crystal & space group & case & expt. & method & calculated smallest direct gap [eV] \\
\hline
C14H12Br4 & P-1 & at 0.5 GPa & - & r2SCAN+D3(BJ)-ATM & 2.791 \\
alpha-Ga4GeO8 & C2/m & ε_[010] = -3%, uniaxial & - & DFT-PBEsol & 2.397 \\
Zn2Si2As3P & C2 & - & - & N12 & 1.256 \\
Al2Se3 & Pna21 & at p = 6 GPa & Al2Se3 (defect wurtzite, P63mc) at ambient pressure: band gap 3.1 eV (300 K) & hybrid DFT (HSE06) & 1.730 \\